DFT results

When SiHF3(a) → SiHF2(a) + F(a) on the Mo(321) facet is calculated with RPBE//rev-vdW-DF2 (remark: not checked against measurements), the reaction energy at infinite separation of the adsorbed species is -1.96 eV. When a cobalt dopant on a hafnium site (Co_Hf) in monoclinic HfO2 (P21/c) (charge -1, spin 2, about C1 symmetry, nucleus: O with 3 Hf at 2.12 to 2.22 Å and 1 Co at 2.17 Å, 2.17 Å from the atom with the most spin) is calculated with r2SCAN on HSE06 geometries (remark: in a test radical the isotropic part was over 25% off the all-electron value), the a_iso(¹⁷O) is -11.5 MHz and the oxygen-17 anisotropic hyperfine constant b, defined by A∥ = a + 2b is -3.96 MHz. When the removal of one surface atom as CuO(g) on initially bare Cu(100), after adsorbing 15.8 O per nm² (1.01 nm² cell) is calculated with rev-vdW-DF2//r2SCAN+rVV10 (remark: not checked against measurements; a rebuilt layer, which a real surface needn't reach; an upper bound; r2SCAN+rVV10's magnetism here may be an artefact), the minimum removal energy over the sites sampled, any ligands coming from the surface is 4.58 eV. When P42/nmc tetragonal Hf0.5Zr0.5O2, Gd on 6.25% of cation sites, compensating O vacancies on 1.56% of O sites (in-plane lattice fixed to the polar phase's (001) plane at +3% biaxial strain, most stable orientation of this phase, one Hf15Zr15Gd2O63 special quasirandom structure) is calculated with r2SCAN+rVV10 (remark: not checked against measurements; the tetragonal cell is distorted, and is tetragonal only on average), the mean electronic dielectric constant is 4.78. When the reaction Ni(EtCp)2* → Ni(EtCp)* + (EtCp)* on Al/Ni-terminated NiAl(110) is calculated with rev-vdW-DF2 (remark: this method missed its lab check; the saddle is mainly another motion than the bond's breaking), the energy barrier for the surface reaction from the adsorbed initial state is 0.75 eV and the E_a,app (from the gas-phase reactant) is -0.28 eV. We ran HSE on a same-side Se divacancy in free-standing single-layer 1T-ZrSe2 (remark: a shallow level, mostly set by the cell's size; depends on the cell's size; such values missed their lab check) and found that its (+/0) level relative to the valence band maximum is 1.00 eV, its (+/0) level's depth below the conduction band minimum is 0.20 eV and its charge-state transition energy E(+1/0) on the absolute vacuum scale is -5.18 eV. When Na substituting for B in free-standing single-layer h-BN is calculated with dielectric-dependent range-separated hybrid r2SCAN, the lowest-energy charge state for a mid-gap Fermi level is 0.00 e, the most positive stable charge state is 1 e and the most negative stable charge state is -2 e. When ruthenium at an interstitial site (Ru_i) in 4H-SiC (P63mc) (global-minimum configuration found for each charge state) is calculated with HSE (remark: not checked against measurements), the lowest of the three principal elastic dipole components, charge -1, Fermi level pinned to the VBM (positive = lattice dilation) is 22.2 eV, the intermediate principal component of the defect elastic dipole in charge state -1, Fermi energy at the valence-band maximum, positive for a defect that expands the host is 24.3 eV and the largest principal value of the elastic dipole tensor in charge state -1 with the Fermi level at the VBM (positive for lattice expansion) is 31.5 eV. We ran one-shot HSE06 on r2SCAN+rVV10 orbitals and geometries on an unsupported 8-cation-layer Hf0.5Zr0.5O2 (011) slab cleaved from the monoclinic P21/c phase (alternating Hf and Zr planes, 3 O per surface per 38 Å² cell replaced by 2 F each) (remark: not checked against measurements) and found that its surface energy γ (mean of both faces, relative to the crystal and free HF and H2O at 0 K) is -0.71 J m⁻², its formation energy relative to bulk monoclinic P21/c and gas-phase HF and H2O at 0 K is -207.7 meV per cation, its ΔE_rxn per O exchanged for 2 F (clean-slab reference, HF consumed, H2O formed, negative if favored) is -1.764 eV and its ionisation energy change ΔIE from the bare film (bulk band-edge reference, two-face average) is 3.33 eV. We ran r2SCAN + T-matrix and Boltzmann transport on a cobalt dopant on a boron site (Co_B) in zinc-blende BP (q = +1, 1 unpaired spin, defect density 1e20 cm⁻³, without phonon-carrier scattering) (remark: this method missed its lab check on dopants that give free carriers; leaves out scattering by the defect's spin or reorientation; rough, as its spin state depends on the k-points) and found that its κ_lat at 300 K with boundary scattering (L = 20 nm) is 24.2 W m⁻¹ K⁻¹, its κ_lat at 300 K with boundary scattering (L = 100 nm) is 47.2 W m⁻¹ K⁻¹ and its κ_lat at 300 K with boundary scattering (L = 1000 nm) is 66.5 W m⁻¹ K⁻¹. When the band of the rock of SiH2 bonded to two Si (the higher in wavenumber of 2 such; one mode per cell) at the reacting site before the step H* + H* → H2(g) (with one atom from each of two neighbouring top atoms that aren't dimerised (SiH-H and SiH-H); each site atom also has an outer H) on hydrogen-terminated Si(001) 2×1 surface (2.4 nm² surface cell) is calculated with GGA-PBEsol (remark: not checked against measurements; less sure, as it couples to atoms that were held), the infrared intensity I_⊥ (per cell, field perpendicular to the surface plane) is 0.1 km/mol. When the dissociation of Al(N(CH3)2)Br2* into AlBr2* and N(CH3)2* on Al-terminated Al3Ta(110) is calculated with RPBE//rev-vdW-DF2 (remark: this method puts whole depositions too far uphill), the reaction energy at infinite separation of the adsorbed species is 0.42 eV.